Computed values

[rev-vdW-DF2] elementary step *Al(CH₃)₂ + *RhCl(CO)₂ → *Al(CH₃)₂Cl + *Rh(CO)₂ on the Rh(100) surface (remark: this method missed its lab check): transition-state energy relative to the separately adsorbed reactants = 0.34 eV
[optB88-vdW//rev-vdW-DF2] reaction Co(iPr-amd)2* + H* → Co(iPr-amd)* + HiPr-amd* on Co/Si-terminated CoSi2(110), HiPr-amd: N,N'-diisopropylacetamidine, iPr-amd: N,N'-diisopropylacetamidinate (remark: the same calculation in rev-vdW-DF2 missed its lab check; the saddle is only one stage's, and another may be higher; the barrier may be far too high, as the path may not begin at the reactant's lowest pose; DFT didn't follow the whole path): transition-state energy relative to the separately adsorbed reactants = 0.62 eV
[rev-vdW-DF2] surface reaction CH₃CH₂OH(ads) + O(ads) → CH₃CH₂O(ads) + OH(ads) on Mo(110) bearing 10.7 preadsorbed O per nm², supercell area of 1.12 nm² (remark: this method missed its lab check on clean surfaces' barriers; the layer has a lower arrangement that the search missed; the layer rearranges into a higher form than its reference, and a lower one may exist): transition-state energy relative to the separately adsorbed reactants = 0.65 eV, reverse reaction barrier with respect to separately adsorbed products = 1.33 eV, transition-state energy relative to that on the clean surface, both referenced to the gas phase = 0.73 eV
[optB88-vdW//rev-vdW-DF2] reaction ZrF* + H* → Zr* + HF* on Si-terminated ZrSi2(021) (axes c < a < b) (remark: the same calculation in rev-vdW-DF2 missed its lab check; the saddle is only one stage's, and another may be higher; DFT didn't follow the whole path): transition-state energy relative to the separately adsorbed reactants = 2.66 eV